[r2SCAN meta-GGA] ScMg₄NbRh₄ (Cmmm, orthorhombic): bulk modulus = 95 GPa
[r2SCAN meta-GGA] Ni₆RuPt₅ (Pmmm, orthorhombic): density = 15.14 g/cm³, energy above competing phases = 38 meV/atom, cohesive energy = 5.29 eV/atom, states at Fermi level = 0.93 per eV per atom
[r²SCAN+rVV10] Ag₃Al₅S₉ (P1, triclinic): formation energy = -0.95 eV per atom
[r2SCAN meta-GGA] Mn₅Ga₂Si(1 1 2) slab (I4/mmm, tetragonal): surface energy = 1.58 J/m²
[r2SCAN meta-GGA] CuV(PO₄)₂ (P2₁/m, monoclinic): density = 3.75 g/cm³, energy above competing phases = 35 meV/atom, cohesive energy = 5.32 eV/atom
[r2SCAN meta-GGA] Ac₂Ni₂Ga(0 1 0) slab (Immm, orthorhombic), no spin: surface energy = 0.75 J/m²
[r2SCAN meta-GGA] Ni₃Sn₂Si₂ (P2₁/m, monoclinic): formation energy = -0.25 eV per atom
[r²SCAN+U+rVV10] paramelaconite (Cu₄O₃): magnetic moment = 0.00 μB per atom
[r²SCAN+rVV10] Tl₂CuVTe₄(0 1 2) slab (Fddd, orthorhombic): surface energy = 0.24 J/m²
[r2SCAN meta-GGA] Pd₉Be₇Al₂ (Cmmm, orthorhombic): magnetic moment = 0.00 μB per atom
[r2SCAN meta-GGA] CsBa2AgHg2Te2Se2F2 (Cm): shear modulus = 13 GPa, Young's modulus = 34 GPa
[r2SCAN meta-GGA] Ta10Ni2Rh3 (Pnnm): formation energy = -0.30 eV per atom
[r2SCAN meta-GGA] BaSrZrO4 (P-421m): magnetic moment = 0.00 μB per atom
[HSE06 hybrid DFT] CdSiP2 (I-42d): computed least direct gap = 1.98 eV, computed band gap with spin-orbit coupling = 1.98 eV; vs experimental value: smallest direct gap 2.65 eV (298 K), band gap 2.2 eV
[r2SCAN meta-GGA] PbCu₁₆Be₇Ge₇SiTe₃₂ (P1, triclinic): Debye mean of the sound speeds = 2.41 km/s, highest sound speed in any direction = 4.19 km/s, lowest sound speed in any direction = 1.81 km/s, acoustic impedance of a polycrystal = 23.1 MRayl, least lattice thermal conductivity at 300 K by Cahill's model = 0.50 W/(m K)
[r²SCAN+rVV10] CsY₃Hf₂Zr₂N₈ (R-3m, rhombohedral): computed band gap = 0.00 eV